The reaction Ru(EtCp)2 → C14H17Ru* + H* (by C-H scission; Ru(EtCp)2 = bis(ethylcyclopentadienyl)ruthenium) at a full inhibitor layer of isopropanol (bound by iPrOH → C3H7O* + ½ H2; 3.8 per nm²) on bare Ru(0001) slab (1.57 nm² supercell) was studied in r²SCAN+rVV10 (remark: an unconfirmed saddle; the inhibitors move aside, over an unknown barrier), where its net Bader charge of the reacting C atom at the TS equals -0.28 e and its net Bader charge of the reacting H atom at the TS equals -0.03 e.